{"formula": "beta-NiMn", "case": "under uniaxial strain of +4.5% in the [001] direction", "xc": "MEAM (force field)", "lowest zone-centre optic mode frequency (negative when imaginary) [1/cm]": 302.9}
{"formula": "tetragonal ZnPt2Ga", "sg": "I4/mmm", "xc": "PET-OMat-S (machine-learned potential)", "lowest zone-centre optic mode frequency (negative when imaginary) [1/cm]": 37.62}
{"formula": "SnNbS3Se", "sg": "P3m1", "xc": "r2SCAN+rVV10", "lowest zone-centre optic mode frequency (negative when imaginary) [1/cm]": 28.29}
{"formula": "Co4Ni2AlIn5", "sg": "I4/mmm", "xc": "MACE-MPA-0 (machine-learned potential)", "lowest zone-centre optic mode frequency (negative when imaginary) [1/cm]": 83.59}
{"formula": "trigonal GaB3As3Sb", "sg": "P3m1", "xc": "optB88-vdW", "lowest zone-centre optic mode frequency (negative when imaginary) [1/cm]": 56.77}
{"formula": "hexagonal Fe3Ni3Sb2As", "sg": "P-6", "xc": "PBEsol", "remark": "not the ground state", "lowest zone-centre optic mode frequency (negative when imaginary) [1/cm]": 60.55}
{"formula": "Mg2SiO4", "sg": "Cmc21", "case": "at 10 GPa", "xc": "r²SCAN", "lowest zone-centre optic mode frequency (negative when imaginary) [1/cm]": 111.9, "average electronic part of the relative permittivity": 3.054, "orientationally averaged refractive index in the long-wavelength limit": 1.748, "experimental value": "Mg2SiO4 (olivine) at ambient pressure: refractive index 1.651 (at 589 nm, mean index)"}
{"formula": "BaCaLa2Rh", "sg": "P4/mmm", "xc": "optB88-vdW", "lowest zone-centre optic mode frequency (negative when imaginary) [1/cm]": 35.52}
{"formula": "orthorhombic silicon mononitride", "sg": "Pnnm", "xc": "PBEsol", "lowest zone-centre optic mode frequency (negative when imaginary) [1/cm]": 78.31, "average electronic part of the relative permittivity": 5.351, "orientationally averaged refractive index in the long-wavelength limit": 2.313, "experimental value": "SiN (phase not stated): refractive index 2.2 (at 1550 nm, LPCVD film, nominal composition)"}
{"formula": "K2LiSb", "sg": "R3m", "xc": "PBEsol", "lowest zone-centre optic mode frequency (negative when imaginary) [1/cm]": 87.43}
{"formula": "tetragonal ordered Hf0.5Zr0.5SiO4", "sg": "I-4", "xc": "r²SCAN", "lowest zone-centre optic mode frequency (negative when imaginary) [1/cm]": 172.6, "lattice thermal conductivity at 300 K, averaged over x, y and z [W/m·K]": 14.13, "κ_L perpendicular to c at 300 K [W/m·K]": 15.99, "phonon thermal conductivity along the c-axis at 300 K [W/m·K]": 10.41, "directionally averaged lattice thermal conductivity at 300 K without isotope scattering [W/m·K]": 14.28}
{"formula": "tetragonal Ti2ZrVGe2", "sg": "P-4m2", "case": "(001) biaxial strain, ε = -0.5%", "xc": "PET-OMat-S (machine-learned potential)", "lowest zone-centre optic mode frequency (negative when imaginary) [1/cm]": 106.3}